crystal  space group  system  method  result
Ru6Nb2Ta3Ni  No. 99  -  DFT (PBEsol)  formation energy -0.2 eV per atom
Sr3Ga3Ge2TaO14  No. 150  (0001) plane strained biaxially by +3%  DFT (PBEsol)  volume 14 Å³ per atom
Ni5IrTaTi  No. 25  -  HSE06 hybrid DFT  formation energy -0.4 eV per atom
Ta2Si6C7Ge  No. 160  -  DFT (PBEsol)  density of states within about 0.4 eV of the Fermi level 0.252 states/eV per atom
AlAg2MgBa  No. 119  -  MACE-MPA-0 (machine-learned potential)  formation energy -0.2 eV per atom
Ti2Zr3Si3  No. 63  (100) plane strained biaxially by +1%  r2SCAN meta-GGA  calculated band gap 0.0 eV
Ga4AsBi3  No. 215  -  SCAN  density of states within about 0.2 eV of the Fermi level 0.081 states/eV per atom
BaSiH6  Fm-3m  -  r2SCAN meta-GGA  formation energy -0.1 eV per atom
Sr2SI2  No. 164  -  r2SCAN+D3(BJ)  hole mass (harmonic mean over directions) 0.741 m_e; median energy of the optical transitions 7.346 eV
InAuZr  No. 131  -  PET-OMAD-S (machine-learned potential)  energy relative to the F-43m order 303.0 meV/atom
In2Al2SeS3  Cm  Cm order with 60% unlike pairs  MACE-MPA-0 (machine-learned potential)  volume 28 Å³ per atom
Fe3Al2  Fdd2  -0.8% biaxial strain in the (010) plane  PBEsol+DMFT  largest lasting moment of a d shell in the paramagnet 1.250 μB; largest instantaneous moment of a d shell 2.065 μB; mass enhancement of the quasiparticles 2.790